Computed values

Task: estimate the transition-state theory on rev-vdW-DF2//r2SCAN+rVV10 result for the reaction Al(CH3)3(g) → Al(CH3)2* + CH3* (dissociative adsorption; Al(CH3)2 goes to the P atom and CH3 to the In atom) at the two atoms of one dimer (bare In and bare P) on clean InP(001)-2×4 with mixed dimers (2.77 nm² cell) (remark: r2SCAN+rVV10 missed its lab check on barriers).
Answer: log10 of the reaction rate per free site in s⁻¹ from the gas at 1 Torr and 700 °C 4.4

Task: estimate the DD-r2SCAN result for the point defect Al_Sn in rutile SnO2 (P4_2/mnm) (ground-state structure at each charge state q) (remark: not checked against measurements).
Answer: (+/0) CTL above the VBM 0.91 eV, rate of change with pressure of ET − EV for the (+1/0) level -10 meV/GPa and pressure coefficient of the depth of the (+1/0) charge transition level below the conduction band edge 64 meV/GPa

Q: What does r2SCAN-D4/SMD//B3LYP-D4 give for the reaction of HF2⁻(aq) with the silicon nitride model cage Si4(NH)6 that breaks the Si–N bond of SiH-NH at one corner (remaining corners terminated with H) (associative attack at 1 molar etchant, with 3 more water molecules included explicitly) (remark: this method missed its lab check)?
A: The relative Gibbs energy of the pre-reactive complex (25 °C, separated reactants as zero) is 19.6 kJ mol⁻¹, the ΔG‡(TS1) vs. separated reactants (Si–F formation, 25 °C) is 29.0 kJ mol⁻¹, the Gibbs free energy of the intermediate (adduct) relative to the separated reactants at 25 °C is -31.8 kJ mol⁻¹ and the relative Gibbs energy of the post-reaction complex (25 °C, separated reactants as zero) is -99.4 kJ mol⁻¹.

Task: estimate the r2SCAN+rVV10 result for polar orthorhombic (Pca21) Hf0.5Zr0.5O2 with Gd on 6.25% of the cation sites and compensating vacancies on 1.56% of the O sites ((001) film at -2% biaxial strain, one quasi-random Hf15Zr15Gd2O63 cell, uniform polarization reversal through the tetragonal structure) (remark: this method missed its lab check; real films switch at far lower fields).
Answer: intrinsic coercive field from the maximum slope of the switching path, forward 10.8 MV/cm and Ec (intrinsic, max. path slope, backward) 6.5 MV/cm

Q: What does LDA give for P21/c-phase Hf0.5Zr0.5O2 with 6.25% of cation sites Y, 3.12% of cation sites Ce and 1.56% of O sites vacant to compensate charge (cell and ions relaxed to zero stress, single Zr15Hf14Y2CeO63 SQS cell)?
A: The shortest lattice parameter of the pseudocubic cell is 5.116 angstrom, the intermediate-length cell edge in the pseudocubic setting is 5.176 angstrom and the longest pseudocubic lattice parameter is 5.263 angstrom.

Q: What does r2SCAN with semicore states give for an O atom (bonded to 2 Ga and 1 Zn at 1.81 to 2.08 Å) in InGaZnO4 (amorphous) (no defects, quench #5) (remark: such values missed their lab check; a learned potential made the glass)?
A: The NQCC C_Q for ¹⁷O is 3.41 MHz.

Task: estimate the r2SCAN result for an O vacancy with added H near the interface of amorphous Al2O3 on amorphous In3GaZn2O8 (5.2 Å into the amorphous Al2O3 from interface 1) (remark: one site in one model; a nearby site is lower; a lower state of another sort isn't counted; a lower structure may be missing; the passivant doesn't stay bonded at the defect; includes a wider rearrangement of the stack; not checked against measurements).
Answer: E_reaction (passivation, H2 reservoir) at EF = E_midgap of amorphous In3GaZn2O8, negative for exothermic -2.06 eV

Task: estimate the transition-state theory on optB88-vdW//r2SCAN+rVV10 result for the reaction Mo(CO)6 → Mo(CO)5* + CO on native copper oxide modeled as Cu2O(100) with 5.6 bridging OH nm⁻² (supercell area 1.43 nm², p_gas = 10 Pa) (remark: r2SCAN+rVV10 missed its lab check on sticking probabilities).
Answer: Arrhenius activation energy of the reaction from the adsorbed state at 250 °C 1.01 eV, log10 of the first-order rate constant for reaction of the adsorbed species, in s⁻¹, at 250 °C 2.3, log10 of the back-reaction rate constant in s⁻¹ at 250 °C 8.7 and log10 of the reaction probability at 250 °C -10.0